DFT results

compound, space group, system, functional, mean nearest-neighbour (NN) spacing [Å], distance between the top and bottom atomic planes of the slab [Å], minimum atomic pair distance r_min [Å]
rock-salt SrS (110), -, 10.7 Å thick, DFT (PBE), 2.945, 8.498, 2.900
GeC3, Imm2, "(100) surface, 4.2 Å film", DFT (PBEsol), 1.564, 3.166, 1.357
α-LiAlO2, R-3m, "(11-20) surface, 9.8 Å film", DFT (PBEsol), 1.891, 8.433, 1.768
Co2NiSi6, P-3m1, "(11-20) surface, 3.8 Å film", DFT (PBE), 2.293, 2.122, 2.273
BeZnSe2, P3m1, "(11-20) surface, 7.7 Å film", DFT (PBE), 2.256, 6.414, 2.164
In4GaAs2Sb3, Cm, "(010) surface, 8.9 Å film", r2SCAN meta-GGA, 2.642, 7.533, 2.441
Ge5C, P3m1, "(11-20) surface, 5.7 Å film", r2SCAN meta-GGA, 2.200, 4.842, 1.540
C49-TiSi₂ (001), -, 10.6 Å thick, DFT-LDA, 2.445, 9.043, 2.347